First-principles data

A C atom (in a molecule with no bond to the surface; bonded to 3 H and N; one of 3 alike) of intact adsorbed NMe3 on silanol-terminated SiO₂ (α-cristobalite, (101) face) with 4.9 single ≡Si–OH sites per nm² (adsorbate coverage of 0.61 per nm²) was studied in r²SCAN on r²SCAN+rVV10 geometries, where its ground-state Bader charge of C equals 0.44 e, its Bader charge on C in the core-hole state, including the charge of the hole equals -0.77 e, its core-hole-induced increase in the adsorbate's Bader electron count (overestimates CT) equals 0.06 and its range (max − min) of C 1s shifts over like atoms in the initial-state approximation equals 0.23 eV.

NH2 adsorbed on hydroxylated monoclinic ZrO2(-111), with 4.5 bridging OH per nm² (coverage 0.75 per nm², intact) was studied in RPBE-D3//r²SCAN+rVV10 (remark: not checked against measurements), where its adsorption energy, defined as E(adsorbate/surface) − E(surface) − E(free adsorbate) equals -0.94 eV.

Within PBEsol on HSE06 geometries, the B_Si-Zn_Si associate in silicon (charge 0, spin 1/2, about Cs symmetry, nucleus: Si with 4 Si at 2.35 to 2.36 Å, 3.79 Å from the atom with the most spin, mean of 2 alike) (remark: the ground state is unsure; probably depends on the cell's size; the isotropic part lacks core polarization) is found to have an isotropic hyperfine constant a(²⁹Si) of -4.52 MHz and a ²⁹Si anisotropic HFCC A_aniso (A∥ = A_iso + 2A_aniso) of -2.17 MHz.

Within scalar-relativistic Hartree-Fock, the potassium–thallium neutral-atom pair in isolation (lowest-energy state found, zero impact parameter, as a function of c.m. collision energy) (remark: not checked against measurements) is found to have a minimum internuclear distance at a collision energy of 300 eV of 0.883 Å, a minimum internuclear distance at a collision energy of 1000 eV of 0.638 Å and a minimum internuclear distance at a collision energy of 3000 eV of 0.447 Å.